Simulation summary

SevenNet-l3i5 (machine-learned potential) run on cubic CuIn₅Se₈ (copper indium selenide) (F4̄3m) finished: longitudinal sound speed in the polycrystalline material = 3.530 km s⁻¹, vt (polycrystal) = 1.550 km s⁻¹, elastic Debye temperature θD = 174.8 K
CHGNet 0.3.0 (machine-learned potential) run on SnSTe (F-43m), on the lattice of MoSTe finished: longitudinal sound speed in the polycrystalline material = 4.554 km s⁻¹, vt (polycrystal) = 0.790 km s⁻¹, elastic Debye temperature θD = 95.38 K
PET-OMat-S (machine-learned potential) run on KAgVF6 (F-43m) finished: longitudinal sound speed in the polycrystalline material = 3.944 km s⁻¹, vt (polycrystal) = 1.810 km s⁻¹, elastic Debye temperature θD = 232.2 K
MACE-MPA-0 (machine-learned potential) run on cubic GeSiO₄ (F4̄3m) finished: longitudinal sound speed in the polycrystalline material = 8.812 km s⁻¹, vt (polycrystal) = 4.218 km s⁻¹, elastic Debye temperature θD = 527.5 K
PET-OMat-S (machine-learned potential) run on fcc Fe (remark: not the ground state) finished: longitudinal sound speed in the polycrystalline material = 5.154 km s⁻¹, vt (polycrystal) = 3.328 km s⁻¹, elastic Debye temperature θD = 499.2 K; vs lab value: Fe (Im-3m): longitudinal speed of sound 5.96 km/s (bulk (plate) velocity), transverse speed of sound 3224 m/s (293 K), Debye temperature 453 K (calorimetric, heat capacity Debye fit)
PET-OMAD-S (machine-learned potential) run on HfP (Fm-3m) finished: longitudinal sound speed in the polycrystalline material = 4.908 km s⁻¹, vt (polycrystal) = 2.552 km s⁻¹, elastic Debye temperature θD = 328.1 K
PET-MAD-S 1.6 (machine-learned potential) run on cubic ScN (scandium nitride) (Fm3̄m), lattice fixed to that of NbN finished: longitudinal sound speed in the polycrystalline material = 10.52 km s⁻¹, vt (polycrystal) = 6.495 km s⁻¹, elastic Debye temperature θD = 965.2 K; vs lab value: unstrained ScN (Fm-3m): Debye temperature 721 K
PBEsol run on tetragonal Pd-Fe compound PdFe (P4/mmm), lattice fixed to that of NiFe finished: longitudinal sound speed in the polycrystalline material = 7.537 km s⁻¹, vt (polycrystal) = 3.757 km s⁻¹, elastic Debye temperature θD = 568.6 K